According to HSE06 on r²SCAN+rVV10 geometries, rock salt AlN with Be on 12.5% of the cation sites and Ge on 12.5% of the cation sites (stress-free, one quasi-random Al36Be6Ge6N48 cell) (remark: not checked against measurements) has a VBM relative to wurtzite, aligned at the anions of 0.17 eV and a LUMO level relative to the wurtzite phase's LUMO, aligned at the anions of -0.05 eV.
According to transition-state theory on RPBE//r²SCAN+rVV10, the reaction O-SbCl2* + H2S → O-SbCl(SH)* + HCl (co-reactant's ligand exchange; following O-H* + SbCl3 → O-SbCl2* + HCl; the grafted Sb is bonded to one O of the surface) on silanol-terminated SiO2(101) in the α-cristobalite structure, αOH = 4.9 OH/nm² (single silanols only) (surface cell area 1.63 nm²) (remark: r2SCAN+rVV10 missed its lab check on barriers; a higher saddle may lie on the way) has a log10(rate/s⁻¹) per free site from the gas at 1 Torr, 100 °C of -8.0, a log10(rate/s⁻¹) per free site from the gas at 1 Torr, 200 °C of -6.0, a log10(rate/s⁻¹) per free site from the gas at 1 Torr, 300 °C of -4.7 and a log10(rate/s⁻¹) per free site from the gas at 1 Torr, 400 °C of -3.7.
At the PBEsol on HSE06 geometries level, a Co substitutional on Ti in rutile (TiO2) (charge -1, spin 2, about D2h symmetry, nucleus: O with 2 Ti at 1.90 Å and 1 Co at 2.01 Å, 2.01 Å from the atom with the most spin, mean of 4 alike) (remark: the ground state is unsure) shows an isotropic hyperfine parameter a for ¹⁷O of -12.0 MHz, an electron–nuclear dipolar coupling constant T for ¹⁷O (A∥ = A_iso + 2T) of -2.55 MHz, a ¹⁷O CQ of -1.76 MHz and a net unpaired spin inside the atomic Voronoi polyhedron of 0.130 electrons.
According to r²SCAN+rVV10, polar orthorhombic (Pca21) HfO2 with Ti on 6.25% of the cation sites ((001) film at +1% biaxial strain, one quasi-random Hf30Ti2O64 cell, uniform polarization reversal with oxygen crossing the cation planes, through Pbcm) has an average anion displacement during polarization switching, measured against the cations of 0.716 angstrom and a Z* of an anion averaged over its travel of -2.07 e.